[transition-state theory on RPBE with PBEsol's prefactor] a single Hf adatom at a close-packed step of Nb(110) (remark: the same calculation in r2SCAN+rVV10 missed its lab check on barriers; the slab's magnetism may be an artefact; the prefactor is assumed, and may be tenfold off): interlayer mass-transport rate per path, exchange mechanism, downward, at 25 °C = 2400 s⁻¹, interlayer mass-transport rate per path, exchange mechanism, downward, at 100 °C = 130000 s⁻¹, interlayer mass-transport rate per path, exchange mechanism, downward, at 250 °C = 1.2e+07 s⁻¹, interlayer mass-transport rate per path, exchange mechanism, downward, at 400 °C = 1.5e+08 s⁻¹
[r2SCAN + T-matrix and Boltzmann transport] c-BAs, phosphorus at an interstitial site, charge +1, no free-carrier scattering, 1e20 defects/cm³, 300 K, relaxation-time approximation (remark: this method missed its lab check on dopants that give free carriers): upper cutoff frequency for 50% of the cumulative phonon thermal conductivity = 4.4 THz, phonon mean free path at 50% cumulative thermal conductivity = 110 nm
[PBEsol ΔSCF on r2SCAN+rVV10 geometries] clean (110) surface of molybdenum, surface Mo atom (bonded to 10 Mo, and to 2 C of the adsorbate; 0.1 Å below the adsorbate-free surface's top heavy atom) beside intact adsorbed Cr(CO)6, coverage 0.89 per nm² (remark: its lab check passed, but had no case like this): Mo 3d5/2 BE (vs. E_F, one-point calibration to experiment) = 227.47 eV, Mo 3d5/2 core-level shift with respect to the substrate line = -0.43 eV
[LAK on r2SCAN geometries] amorphous InGaZnO_x (In/Ga/Zn molar ratio 1/4/1), O atom (bonded to 1 In and 2 Ga; 2.77 Å from the defect) at an O vacancy holding one H (charge +1; as H on metal; the missing O was bonded to 1 In, 1 Ga and 1 Zn; nearest metals Ga at 2.1 Å, Zn at 2.1 Å, In at 2.7 Å, Ga at 2.7 Å and Zn at 3.1 Å) (remark: such values missed their lab check; a learned potential made the glass): ¹⁷O quadrupole coupling constant (C_Q) = 5.04 MHz